DFT results

Calculations on neptunium(III) telluride (Pnma) with r2SCAN+rVV10 yield an energy of formation of -1.39 eV per atom.

With r²SCAN, we obtain for intermetallic LaScPd (Amm2) an energy of formation of -0.53 eV per atom.

With r2SCAN+rVV10, we obtain for Cs2La2S3 (cesium lanthanum sulfide) (P-6m2) an energy of formation of -1.91 eV per atom.

Calculations on Sr8Fe8O23 (I4/mmm) with r²SCAN yield an energy of formation of -2.31 eV per atom.

With r2SCAN+rVV10, we obtain for CsAsSeS5 (Pnma) an energy of formation of -0.38 eV per atom.

With r²SCAN, we obtain for Ti6Pt7Ge3As4 (R3) an energy of formation of -0.88 eV per atom.

Calculations on InTiSbO6 (P312) with r²SCAN yield an energy of formation of -2.21 eV per atom.

Calculations on KNbSi3O9 (P-6c2) with r²SCAN yield an energy of formation of -2.95 eV per atom.

Calculations on Si6C6H7 (Cm) with r²SCAN yield an energy of formation of -0.20 eV per atom.

Calculations on Hf2SiAs3 (P-4m2) with r2SCAN+rVV10 yield an energy of formation of -0.83 eV per atom.

With r²SCAN, we obtain for Ti23N30 (titanium nitride) (C2/m) an energy of formation of -1.66 eV per atom.

Calculations on Sc6CrO12 (scandium chromium oxide) (R-3) with r²SCAN yield an energy of formation of -3.33 eV per atom.

With r²SCAN, we obtain for Al2B7C8N3 (Amm2) an energy of formation of -0.32 eV per atom.

Calculations on intermetallic Ti4AgGa7Al4 (P-42m) with r²SCAN yield an energy of formation of -0.37 eV per atom.

With r²SCAN, we obtain for TaO(AsO4) (P41212) an energy of formation of -2.21 eV per atom.

With r2SCAN+D4, we obtain for LiPtTe (P-3m1) an energy of formation of -0.51 eV per atom.